Calculated properties

Within r2SCAN molecular dynamics, one impact of a neutral 50 eV Ar atom on p(2×2)-reconstructed clean Si(100) with buckled dimers (incident along the normal, aimed at a point 0.1 Å from the middle of the widest gap between the top atoms, on a line that passes 2.00 Å from Si 1.4 Å below the top and 0.10 Å from Si 2.7 Å below the top, slab at 0 K) (remark: one trajectory, not a mean) is found to have a projectile–Si distance of closest approach of 1.37 Å and a max. recoil KE of any Si slab atom of 36.97 eV.